Calculated properties

formula	symmetry	functional	remark	static εr	experimental value
Na4Br3Cl	#221	DFT (PBE)	-	8.0	-
SiGe5C6	#157	DFT (PBEsol)	doubtful	11.3	-
CaH4CdO4	#10	PBE+D3(BJ)	-	8.9	-
Al4AsP3	#215	PBEsol+D3(BJ)	doubtful	10.6	-
MgAgAs-type TiPtGe	-	DFT (PBEsol)	doubtful	24.1	-
zinc blende BeS	#216	DFT (PBE)	-	7.3	-
AlGaPAs	Cm	DFT (PBEsol)	doubtful	12.5	-
BaSO3	P21/m	DFT (PBEsol)	-	9.0	-
wurtzite ZnS	#186	DFT (PBE)	-	9.2	ZnS (sphalerite, F-43m): static permittivity = 8.3 (mineral)
AlN	#225	DFT (PBEsol)	-	18.1	AlN (P63mc): static permittivity = 9 (approximate)
InGaAlBP4	#8	DFT (PBEsol)	doubtful	13.1	-
LaScBiAlO6	#146	DFT (PBE)	-	30.0	-
K2AgP	#63	DFT (PBE)	-	12.7	-
La3YO4I4	#107	PBE+D3(BJ)	-	13.7	-
Ti3Pt2NiGe3	#119	DFT (PBE)	doubtful	26.5	-
Ba2ZrTiO6	#225	DFT (PBEsol)	doubtful: two programs disagree under PBEsol	104.7	-
MgCu2TiO4	C2/m	DFT (PBE)	doubtful	59.3	-
InGaO3	#148	DFT (PBEsol)	-	14.1	-
Sr4TeSe3	#221	DFT (PBEsol)	-	12.5	-
Cs4Br3Cl	Im-3m	DFT (PBEsol)	-	9.0	-
ZrTiO4	P2/c	DFT (PBE)	-	29.6	ZrTiO4 (phase not stated): static permittivity = 39 (ceramic, cation-ordered, at 8.6 GHz)
BaSr3Te4	#221	DFT (PBEsol)	-	12.5	-
SiGe3N4O2	#1	DFT (PBE)	-	7.4	-
HfSnO4	#65	DFT (PBEsol)	-	16.9	-
ScInAl2O6	R3	DFT (PBEsol)	-	14.2	-
NaLiTaNbO6	#146	DFT (PBEsol)	-	17.8	-
HfTiO4	#109	DFT (PBEsol)	-	142.0	HfTiO4 (Pbcn): static permittivity = 33.3 (ceramic, quenched (high) form)
CdMgZn2Te4	#6	DFT (PBEsol)	doubtful	10.5	-
Mg3Zn2CdS3Se3	#8	DFT (PBE)	-	8.8	-
cubic AlP	-	DFT (PBE)	-	10.4	static permittivity = 9.8 (zincblende)
CaIrO3-type NaMgF3	-	DFT (PBEsol)	-	6.3	-
alpha-Al2O3	#167	DFT-LDA	-	9.7	static permittivity = 9.9 (α, ceramic, at 1 GHz)